According to HSE06-D3(BJ)//r2SCAN+rVV10, the reaction Hf* + NH3(g) → Hf(NH3)* at a top Hf atom (originally bonded to 6 F; already out on the surface, 6.3 Å from its lattice site) on fluorinated (-111) surface of monoclinic HfO2 with 18.3 F atoms per nm² (rebuilt surface geometry, in-plane cell area 1.31 nm²) (remark: not checked against measurements; the surface has many rebuilt forms, and lower ones may exist; the surface is metastable, as it has a lower form) has a reaction energy of the ligand's uptake of -1.42 eV.